First-principles data

According to DFT-HSE06, the TiSbTe (001) surface (space group Immm) (12.9 Å film) has a computed band gap Eg of 0.00 eV.